Calculated properties

Within GGA-PBEsol, BiAg2Ni3 (space group P-6m2) is found to have a cell volume per atom of 16.5 Å^3/atom.
AuFePd2 (space group P4/mmm) was studied in GGA-PBEsol, where its cell volume per atom equals 14.5 Å^3/atom.
ordered Ga0.75Al0.25Sb (space group Amm2) (uniaxial [001] strain of +2.4%) was studied in DFT-LDA, where its cell volume per atom equals 28.2 Å^3/atom.
ReMoTiS6 (space group Cm) (under an applied pressure of 3 GPa) was studied in r²SCAN+D3(BJ), where its cell volume per atom equals 17.0 Å^3/atom.